r2SCAN+rVV10 predicts that the reaction HfCp(NMe2)3 → Hf(C5H5)(NMe2)2* + NMe2* (opening one of the surface's Si-O bonds; HfCp(NMe2)3 = (cyclopentadienyl)tris(dimethylamido)hafnium) on amorphous SiO2 dried to 1.4 free OH per nm², with strained Si atoms exposed (1.45 nm² surface unit cell) (remark: an unconfirmed saddle; one patch of a glass that a learned potential made; the slab has a lower form) has a Bader charge of the reacting Si atom at the transition state of 3.29 e, a Bader charge of the reacting O atom at the transition state of -1.60 e, a Bader charge of the reacting Hf atom at the transition state of 2.40 e and a Bader charge of the reacting N atom at the transition state of -1.47 e.